Computed values

We ran HISS on an O vacancy with 2 La in place of 2 Hf beside it near the interface of amorphous HfO2 on monolayer MoS2 (1.1 Å into the amorphous HfO2 from interface 1) (remark: one site in one model; the defect moves or rebonds away from this site; a lower structure may be missing; a nearby site is lower; a lower state of another sort isn't counted; a hybrid's energy for a metal is a doubtful reference; not checked against measurements) and found that its passivation reaction energy (negative if exothermic) exchanging atoms with double hcp La and hcp Hf (Fermi level at mid-gap of monolayer MoS2) is 3.25 eV.